[r2SCAN+D3(BJ)] Na4TiSnO6 in C2: calculated bandgap = 3.55 eV
[DFT-r2SCAN] Ga₂AlAsSb₂ in No. 44, (100) facet, 6.4-Å-thick slab: E_surf = 0.67 J m-2
[PBE+D4] rhombohedral BiAlO₃, (112̄0) facet, 10.7-Å-thick slab (remark: doubtful: it includes the strain energy of another functional's geometry): E_surf = 1.64 J m-2
[r2SCAN+rVV10] Mg₄SeTe₃ in No. 156 (remark: doubtful: it includes the strain energy of another functional's geometry): heat of formation = -1.11 eV/atom
[PW91] HfZrSi₂S₂ in No. 74: calculated bandgap = 0.00 eV
[DFT-PBE] GaAlGeO₅ in No. 7: lattice constant a = 5.825 Å, cell length b = 8.140 Å, c lattice constant = 10.12 Å, angle β between the conventional lattice vectors a and c = 125.2 degrees
[DFT-PBE] tetragonal zircon BiVO4 in I41/amd, neutral V vacancy, 36-atom cell: average outward displacement of the defect's nearest neighbors = 0.352 Å, largest displacement magnitude among host-lattice atoms = 0.570 Å
[MACE-MPA-0+D3(BJ) (machine-learned potential)] 10H-lead diiodide, sheet, 2-layer slab: cleavage energy = 0.19 J m-2